At the DFT (r2SCAN) level, shandite-type Co3Sn2S2 shows a bulk modulus of 113 GPa.
According to DFT (r2SCAN), orthorhombic La3Pd5Si (Imma, orthorhombic) has a bulk modulus of 91 GPa.
According to r2SCAN+rVV10, cubic Y2PdGe (Fm-3m, cubic) has a bulk modulus of 91 GPa.
At the DFT (r2SCAN) level, GdTl3 (Pm-3m) shows a bulk modulus of 53 GPa.
According to DFT (r2SCAN), orthorhombic TeSeO4 (Ima2, orthorhombic) has a bulk modulus of 35 GPa.
According to DFT (r2SCAN), rhombohedral Bi6O8S (R-3, rhombohedral) has a bulk modulus of 18 GPa.
According to DFT (r2SCAN), rhombohedral Sn7WO16 (R-3, rhombohedral) has a bulk modulus of 212 GPa.
According to r2SCAN+rVV10, orthorhombic Au3In20CrSe32 (Fmm2, orthorhombic) has a bulk modulus of 32 GPa.